Formula; Space group; Method; Bulk modulus B [GPa]
Pt2CuAl6; P-3m1; PBEsol; 124
CaGa2O4; P2_1/m; PBEsol; 143
ordered Hf0.5Ti0.5Se2; P2_1; SevenNet-0+D3(BJ) (machine-learned potential); 59
Sr2PtSe; P4/mmm; PET-MAD-S 1.6 (machine-learned potential); 44